[rev-vdW-DF2 on r²SCAN+rVV10 geometries] single C atom interacting with a perfect free-standing monolayer of 1H-MoS2 (remark: r2SCAN+rVV10 missed the one such barrier measured; bonds of the sheet break open; only between two bound sites, not for getting free; a lower state that displaces an atom of the sheet isn't counted; partly strain, at r2SCAN+rVV10's lattice constant): barrier to pass through the sheet from its deepest site = 1.32 eV
[HSE06+rVV10 on r²SCAN+rVV10 geometries] Al on free-standing pristine 1L 1H-WSe2 under +4% biaxial strain (tensile) (remark: not checked against measurements; at its deepest site the atom has taken the place of one W, which it pushed off): barrier to pass through the sheet from its deepest site = 2.01 eV
[rev-vdW-DF2 on r²SCAN+rVV10 geometries] one strontium atom on free-standing monolayer 1H-MoSe2 with one molybdenum vacancy (remark: not checked against measurements; leaving the opening costs more): barrier to pass through the sheet from its deepest site = 1.63 eV